First-principles data

We ran optB88-vdW//rev-vdW-DF2 on an adlayer of cymene on Ru(10-15) (1.69 nm² cell, cymene: p-cymene) (remark: not checked against measurements) and found that its average E_ads at 0.6 adsorbates/nm², negative for exothermic adsorption is -2.74 eV, its average E_ads at 1.2 adsorbates/nm², negative for exothermic adsorption is -2.56 eV, its average E_ads at 1.8 adsorbates/nm², negative for exothermic adsorption is -2.41 eV and its average E_ads at 2.4 adsorbates/nm², negative for exothermic adsorption is -1.86 eV.

When AlCl on Mo(110) (slab cell with a surface area of 1.12 nm²) is calculated with rev-vdW-DF2 (remark: not checked against measurements; at best metastable in rev-vdW-DF2; lies above a mixture of thinner and denser layers in rev-vdW-DF2), the average E_ads at 5.3 adsorbates/nm², negative for exothermic adsorption is -2.93 eV.